{"compound": "monoclinic HfO2", "space_group": "P21/c", "system": "Mo on Hf's site, charge +2, no free-carrier scattering, averaged over directions", "method": "PBEsol (partly with r²SCAN force constants) + T-matrix and Boltzmann transport", "remark": "the same calculation in r2SCAN missed its lab check on dopants that give free carriers; the defect's scattering is probably a little low; the host's anharmonic force constants fit less well than usual", "lattice thermal conductivity κL (300 K, 1e17 defects/cm³) [W/m·K]": 13.1, "phonon thermal conductivity at 300 K and a defect density of 1 × 10¹⁸ cm⁻³ [W/m·K]": 13.1, "κ_lat(300 K) at a defect concentration of 1×10¹⁹ cm⁻³ [W/m·K]": 13.0, "lattice contribution to the thermal conductivity at 300 K with 1 × 10²⁰ defects per cm³ [W/m·K]": 11.8, "lattice thermal conductivity at 300 K for a defect concentration of 1 × 10²¹ cm⁻³ [W/m·K]": 7.54}